DFT results

ZrMoS4 (Cm) / rVV10 (remark: without LO-TO splitting) / top optical phonon 368 cm-1
Cd<sub>2</sub>LiNaI<sub>6</sub> (Cm) / r2SCAN (remark: without LO-TO splitting) / top optical phonon 191 cm-1
Sn<sub>2</sub>GeSi (R3m), (0001) in-plane biaxial strain of -3% / PBEsol / computed band gap 0.00 eV
NiCuAs (P4/nmm) / GAM / computed band gap 0.00 eV
Be<sub>2</sub>TeO (P-4m2) / r2SCAN / density of states within about 0.4 eV of the Fermi level 0.110 states/eV per atom
SnGe<sub>3</sub>Si<sub>6</sub> (R3m), (0001) in-plane biaxial strain of +1.2% / HSE06 / volume 22.7 Å³/atom
SnHgAg<sub>2</sub>S<sub>3</sub>Se (Cm) / HSE06 / energy of formation -0.33 eV/atom
Be<sub>3</sub>HgS<sub>2</sub>Se<sub>2</sub> (Pmm2) / HSE06 / computed smallest direct gap 2.421 eV